Calculated properties

the aqueous oxidation of the Si-H bond of SiH(CH3)2-H (a cluster model of hydrogen-rich SiC or SiCO) by HO2⁻, 3 further explicit waters, etchant at 1 mol/L, one-step oxidation / r2SCAN-D4/SMD//B3LYP-D4 (remark: this method missed its lab check; the change with temperature is unreliable) / per-bond log10 TST rate (rate in s⁻¹) for 1 M etchant at T = 80 °C: 4.3
a-Si₂N₂O with 1.7 NH₂/nm², 3.4 OH/nm² and 3.4 NH/nm², O atom (bonded to C, and to Si of the surface; accepting an H bond from O) of intact adsorbed MeCHO, adsorption density 0.85 nm⁻² / PBEsol ΔSCF on r2SCAN+rVV10 geometries (remark: its lab check passed, but had no case like this; one small patch, and a learned potential made the glass; the surface is metastable, as it has a lower form; at best metastable, as a reacted form is lower) / O 1s BE (vs. E_vac of the adsorbate-free surface, one-point calibration to experiment): 537.05 eV / binding energy offset of the oxygen 1s photoemission peak from the substrate's own peak: 0.70 eV
free-standing α-PbO₂-type (Pbcn) SnO₂(110) slab with 4 cation layers, indexed with a = 4.7 Å, b = 5.7 Å, c = 5.2 Å, coverage of 2 HF per 39 Å² on each surface / LDA on r2SCAN+rVV10 geometries (remark: not checked against measurements) / specific surface energy (mean of both faces, relative to the crystal and free HF at 0 K): -0.52 J/m² / formation energy from bulk rutile (P42/mnm) and free HF molecules at 0 K: -119.5 meV per cation / E_bulk(parent crystal) − E_bulk(rutile, P42/mnm): 36.8 meV per cation / binding energy per adsorbed HF relative to the pristine film (negative for favorable binding): -2.478 eV
a-InGaO (In:Ga = 2:1), O atom (bonded to 4 In at 2.11 to 2.52 Å), undefected host, quenched structure no. 3 / r2SCAN with semicore states (remark: such values missed their lab check; a learned potential made the glass) / electric quadrupole coupling constant C_Q of the O-17 nucleus: -3.60 MHz
AlSb (aluminum antimonide), substitutional Ag impurity at the Al site (Ag_Al) / DD-RSH-CAM / nearest-neighbour distance dNN of Ag (neighbour: Sb), charge 0: 2.70 Å / off-center displacement of Ag (charge state 0): 0.02 Å / nearest-neighbour distance dNN of Ag (neighbour: Sb), charge -1: 2.68 Å / off-center displacement of Ag (charge state -1): 0.01 Å / nearest-neighbour distance dNN of Ag (neighbour: Sb), charge -2: 2.67 Å / off-center displacement of Ag (charge state -2): 0.01 Å
gas-phase dissociative ionization e⁻ + MnCp(CO)(CNMe) → Mn(CO)(CNMe)⁺ + Cp + 2 e⁻, CNMe: methyl isocyanide / ωB97M-V//ωB97X-D3(BJ) (remark: not checked against measurements; a ground state's spin is unsure) / thermochemical threshold at 0 K: 8.77 eV
C₆H₆ adsorbed on Si-terminated Mo₃Si(110) with 17.7 × 10¹⁴ atoms/cm² of predeposited Si, A = 1.35 nm² / r2SCAN+rVV10//rev-vdW-DF2 (remark: the same calculation in rev-vdW-DF2 missed its lab check on clean surfaces; the search may have missed a lower arrangement of the layer) / adsorption energy E_ads (negative = bound): -0.65 eV / coverage-induced change in adsorption energy from the clean surface (positive if weaker): -0.07 eV
HfZrO₄ (HZO) [No. 7], Y-N pair (Y_Zr–N_O), polar orthorhombic phase, Hf and Zr in alternate (001) planes, charge +3, spin 1/2, on the O site with 1 Hf and 2 Zr at a mean 2.11 Å, about C1 symmetry, nucleus: O with 2 Hf at 2.06 to 2.36 Å and 2 Zr at 2.16 to 2.22 Å, 3.5 Å from the atom with the most spin / hybrid DFT (HSE06) (remark: the sign means little, as η is near 1) / ¹⁷O NQCC: 0.99 MHz / quadrupole asymmetry parameter: 0.90
the reaction 11 W(s) + W(C6H6)2(g) → 12 WC(s) + 6 H2(g) / r2SCAN+rVV10//rev-vdW-DF2 (remark: this method missed its lab check, putting depositions too far uphill) / electronic reaction energy ΔEr: -8.09 eV / free energy change of the reaction at 200 °C, 1 bar of each gas: -11.89 eV / free energy change of the reaction at 300 °C, 1 bar of each gas: -12.38 eV / free energy change of the reaction at 400 °C, 1 bar of each gas: -12.86 eV
amorphous InGaZnO₄ (a-InGaZnO₄), Ga atom (bonded to 4 O; 3.53 Å from the defect) at an O vacancy with one H 2.4 Å away (charge -1; as H on metal; the missing O was bonded to 3 In and 1 Ga; the metals nearest to the vacant site are Ga at 1.4 Å, In at 1.9 Å, In at 2.1 Å, In at 2.5 Å and Ga at 3.4 Å) / HSE06 on r2SCAN geometries (remark: such values missed their lab check; a learned potential made the glass; it may ionize in a larger cell; metals trap two of the electrons, and in HSE06 such forms are almost never as stable as charge +1) / ⁷¹Ga NMR quadrupolar coupling parameter C_Q: 25.2 MHz
α-cristobalite SiO₂(101) with 4.9 single Si-OH groups per nm², reaction O-GaCl2* + H → O-GaCl* + HCl (ligand's removal by a hydrogen atom; following O-H* + GaCl3 → O-GaCl2* + HCl; the grafted Ga is bonded to one O and one OH of the surface), surface supercell of 1.63 nm² / transition-state theory on HSE06-D3(BJ)//r2SCAN+rVV10 (remark: not checked against measurements) / log10 of the reaction rate per free site in s⁻¹ from the gas at 1 Torr and 100 °C: -0.5 / log10 of the reaction rate per free site in s⁻¹ from the gas at 1 Torr and 200 °C: 0.8 / log10 of the reaction rate per free site in s⁻¹ from the gas at 1 Torr and 300 °C: 1.6 / log10 of the reaction rate per free site in s⁻¹ from the gas at 1 Torr and 400 °C: 2.3
amorphous Al2O3 between TaN(001) electrodes with 4.8 more O per nm², N atom (bonded to 4 Ta at 2.06 to 2.38 Å and 1 La at 2.48 Å; bonded to the added La; in the electrode's outer plane) at La on Ta's site (0.8 Å outside the electrode's outer plane) in a stack / DFT (r2SCAN) (remark: one small model of the interface; the stack has a lower, rebuilt form; includes a wider rearrangement of the stack; atoms move off their sites) / Bader charge on N in the ground state: -1.71 e
the aqueous cleavage of the Si-Br bond of Si(SiH3)3-Br (a cluster model of silicon after a halogen's etch) by F⁻, no further explicit waters, etchant at 1 mol/L, direct path with no adduct / r2SCAN-D4/SMD//B3LYP-D4 (remark: this method missed its lab check; with so few waters the separated reactants lie too high, so the etchant seems too reactive) / G_rel of the reactant complex (RC) at 25 °C, with the infinitely separated reactants set to zero: 15.1 kJ/mol / Gibbs free energy change from the separated reactants to the product complex at 25 °C: -118.7 kJ/mol
wurtzite BeO [P63mc], Li on Be's site next to interstitial H, charge 0, atom: O with 1 H at 0.97 Å and 3 Be at 1.69 Å, 1.0 Å from the defect / PBEsol ΔSCF on r2SCAN geometries (remark: such values missed their lab check) / O 1s XPS chemical shift relative to the defect-free host: 1.81 eV
gas-phase formation of SiHClI₂ and SnHCl₃ from SiH₂I₂ and SnCl₄ via ligand exchange / transition-state theory with Eckart tunneling on ωB97M-V//ωB97X-D3(BJ) (remark: not checked against measurements) / log10 of the fraction of collisions leading to reaction at 100 °C (high-pressure limit): -23.6 / log10 of the fraction of collisions leading to reaction at 200 °C (high-pressure limit): -19.9 / log10 of the fraction of collisions leading to reaction at 300 °C (high-pressure limit): -17.5 / log10 of the fraction of collisions leading to reaction at 400 °C (high-pressure limit): -15.8
bilayer with SnSe₂ below and ZrSSe above, AbC AcB stacking, ZrSSe layered S-Zr-Se from the bottom, bottom-up stacking notation, uppercase anions, strained into a commensurate 1×1 cell / r2SCAN+rVV10 (remark: not checked against measurements) / E_VBM − E_vac(top) at 0.24 of the way from Γ to M: -6.333 eV / fraction of the VBM state localized on layer 1 from the bottom: 99 % / fraction of the VBM state localized on layer 2 from the bottom: 1 % / CBM at M vs. vacuum (top surface): -5.334 eV / layer 1 contribution to the CBM (layers counted from the bottom): 64 % / layer 2 contribution to the CBM (layers counted from the bottom): 36 %
rhodium at the Σ5 (310)[001] symmetric tilt grain boundary in bcc molybdenum, 0.78 nm² per solute atom / RPBE (remark: only its sign in r2SCAN was checked against measurements) / solute-induced change in the work of separation per solute atom in the Rice-Wang model, solute staying where cleavage leaves it (negative = embrittling): -0.62 eV
a-GaZnO (Ga:Zn = 2:1), Ga atom (bonded to 5 O at 1.84 to 2.00 Å), undefected host, quenched structure no. 8 / LAK on r2SCAN geometries (remark: such values missed their lab check; a learned potential made the glass) / ⁷¹Ga NMR quadrupolar coupling parameter C_Q: 15.0 MHz
the transition state for diffusion of S into the Pd(111) surface, 1.7 S atoms/nm², between its most stable site on the surface and that up to 2.15 Å deep / rev-vdW-DF2 / vertical offset of S above the highest atoms of the clean substrate: 0.60 Å / nearest-neighbor S–Pd distance: 2.17 Å / Bader charge of the sulfur atom: -0.15 e
amorphous In-Ga-Zn oxide (In:Ga:Zn = 1:2:1), O atom (bonded to 1 In, 2 Ga and 1 Zn at 1.89 to 2.35 Å), defect-free, quenched sample 8 / r2SCAN with semicore states (remark: such values missed their lab check; a learned potential made the glass) / electric quadrupole coupling constant C_Q of the O-17 nucleus: 3.39 MHz
amorphous In-Zn oxide (In:Zn = 1:5), O atom (bonded to 1 In and 3 Zn; 3.19 Å from the defect) at an O vacancy (charge 0; the missing O was bonded to 1 In and 3 Zn; nearest metals Zn at 1.5 Å, Zn at 2.0 Å, Zn at 2.4 Å, In at 2.5 Å and Zn at 3.1 Å) / LAK on r2SCAN geometries (remark: such values missed their lab check; a learned potential made the glass) / electric quadrupole coupling constant C_Q of the O-17 nucleus: 1.47 MHz
N on O's site near the interface of amorphous Al2O3 on amorphous InGa3Zn2O8, 1.8 Å into the amorphous Al2O3 from interface 1, at a site bonded to 2 Al + 1 Ga / DFT (r2SCAN) (remark: one site in one model; one charge is only metastable; the glass itself may hold the carrier; includes a wider rearrangement of the stack; not converged with the cell's size; the same calculation in HSE06 missed its lab check) / trap energy ET − EV for the +3/+2 transition, with respect to the a-InGa₃Zn₂O₈ valence band: 0.17 eV
gaseous GeCl3I, name: trichloroiodogermane / binary-encounter-Bethe (BEB) theory on G0W0 levels//ωB97X-D3(BJ) (remark: not checked against measurements) / incident electron energy at maximum ionization cross section: 64 eV
GaAs (gallium arsenide), substitutional Cr impurity at the Ga site (Cr_Ga), defect charge -1, total spin 2, approximate point group Cs / PBEsol on HSE06 geometries / total arsenic spin population: 0.04 electrons / total chromium spin population: 3.70 electrons / total gallium spin population: 0.26 electrons